A (0 1 0)-oriented surface of Zn₂TeS [Cm] was studied in r²SCAN+rVV10, where its surface energy σ equals 0.46 J/m2.
Within r²SCAN+rVV10, a (0 0 1)-oriented surface of Hg₂Cd₂ZnTe₅ [I4̄m2] (remark: may be polar) is found to have a surface energy σ of 1.06 J/m2.
In₂SnTe [I4̄2d] was studied in r²SCAN, from the elastic constants, where its polycrystalline longitudinal sound velocity equals 3.29 km/s, its S-wave velocity VS of the polycrystalline aggregate equals 1.77 km/s and its ΘD (elastic) equals 175 K.
Sc₂FeCo₅B₂ [P4/mbm] was studied in r2SCAN meta-GGA, where its mean atomic volume equals 11.1 Å3/atom.
Within r2SCAN meta-GGA, Gd2Ti2O7 [Fd-3m] is found to have a crystal density of 6.58 g cm⁻³, an energy above the lowest-energy combination of other phases of -7 meV/atom and an energy of cohesion of 6.98 eV/atom. Measurements on it find a density of 6660 kg/m³.
MgCdGe₂As₄ [I4̄] was studied in r2SCAN meta-GGA, where its total magnetic moment per atom equals 0.00 Bohr magnetons per atom.
Within r²SCAN+rVV10, ThCr2Si2-type BaNi₂As₂ is found to have a G-modulus of 30 GPa and an elastic modulus of 80 GPa.
ZnAlPSe [R3m] was studied in r²SCAN+rVV10, where its a-axis lattice thermal conductivity at 300 K (r2SCAN, phonon BTE) equals 27.22 W m⁻¹ K⁻¹, its κL along b at 300 K (r2SCAN, phonon BTE) equals 27.22 W m⁻¹ K⁻¹, its c-axis lattice thermal conductivity at 300 K from the Boltzmann transport equation with r2SCAN equals 20.96 W m⁻¹ K⁻¹, its MFP below which phonons contribute 50% of κ_lat at 300 K (r²SCAN, BTE) equals 128.9 nm, its direction-averaged phonon thermal conductivity of the isotopically pure crystal at 300 K from the Boltzmann transport equation with r2SCAN equals 26.63 W m⁻¹ K⁻¹ and its r2SCAN BTE 4ph share of heat-carrying phonon scattering at T = 300 K equals 12.2 %.
Within r2SCAN meta-GGA, YTiP [P4/nmm] is found to have a site magnetic moment (max.) of 0.18 Bohr magnetons, a Js of 0.11 T, an absolute spin polarisation at the Fermi level of 5 % and an energy advantage of parallel spin alignment over the best alternative arrangement of 7 meV per magnetic atom.
Mg2ScCr3Se8 [R-3m] was studied in r2SCAN meta-GGA, where its crystal density equals 4.60 g cm⁻³, its energy above the lowest-energy combination of other phases equals 21 meV/atom and its energy of cohesion equals 3.94 eV/atom.
Pt₅Se₄ [P2₁/c] was studied in r2SCAN meta-GGA, where its heat of formation equals -0.38 eV/atom. When it is measured, the formation enthalpy is -58 kcal/mol (298 K).
Within linear response in r²SCAN, Sr₃Cu₄Sb₄ [C2/m] is found to have an EPC constant λ calculated with r2SCAN of 0.15.
Within HSE06, on the structure from r²SCANh, of the electrons alone, at long wavelengths, BaHgS2 [Pmc21] is found to have a refractive index from the HSE06 hybrid functional of 2.365 and a birefringence Δn calculated with HSE06 of 0.033.
Within r²SCAN+rVV10, Ba₃CeSe₇ [Imm2] is found to have a K0 of 42 GPa.
Within r2SCAN meta-GGA, Sc₆Bi₅Te [C2/m] is found to have a crystal density of 7.43 g cm⁻³, an energy above the lowest-energy combination of other phases of 9 meV/atom, an energy of cohesion of 4.08 eV/atom and an electronic density of states at the Fermi level N(EF) of 0.26 per eV per atom.
Within r2SCAN meta-GGA, a (1 5 0)-oriented surface of CePdIn₄ [Cmcm] is found to have a work function φ of 3.89 eV.